Computed values

- CdSbP in I212121, (110) surface: r2SCAN+rVV10 ionisation potential from a semi-local functional 4.15 eV, semilocal electron affinity χ = E_vac − EC 3.93 eV
- fcc elemental silver: r²SCAN magnetic moment per atom 0.00 Bohr magnetons per atom
- orthorhombic vanadia in Pmmn, neutral vanadium vacancy (Vac_V), V-rich: r2SCAN+U formation enthalpy 10.52 eV
- Ta7Nb8C16Po in P-1: r²SCAN heat of formation -0.41 eV/atom
- monoclinic N3 Sc2 Zr1 in C2/m: r²SCAN heat of formation -2.14 eV/atom
- tetragonal Li2 Pd5 Te1 in I4/mmm: r²SCAN K0 122 GPa
- tetragonal Cu2 Mg1 Se4 Si1 in I-42m: r2SCAN+rVV10 K0 69 GPa
- orthorhombic Cu2 Ge1 Se2 Te1 in Imm2: HSE calculated E_gap 0.47 eV
- cubic barium metal in Im-3m, no spin: r2SCAN+rVV10 ρ 3.63 g/cm3, cohesive energy per atom 2.23 eV/atom, density of states at the Fermi level 1.137 per eV per atom [measured: Ba (Im-3m): density 3.594 g/cm³ (at STP), cohesive energy 1.86 eV per atom (0 K)]
- triclinic Bi2 K4 O5 in P-1: r²SCAN shear modulus of elasticity 17 GPa, Young's modulus 43 GPa
- monoclinic Al11 Hg1 Mg17 in Cm: r²SCAN magnetic moment per atom 0.00 Bohr magnetons per atom
- InV3O9 in C2/c, (111) surface: r²SCAN (remark: may be polar) γ_surf 0.70 J/m²
- Sc4Ge3 in I-43d, (310) surface: r²SCAN γ_surf 1.48 J/m²
- BaScO3 in Pm-3m: GGA-PBEsol K0 127 GPa
- monoclinic O4 Ti1 V1 in C2/m: r²SCAN (remark: the magnetic order is undecided) magnetic moment per atom 0.17 Bohr magnetons per atom
- monoclinic F56 I8 Sn1 Xe7 in C2/m: r2SCAN+rVV10 magnetic moment per atom 0.00 Bohr magnetons per atom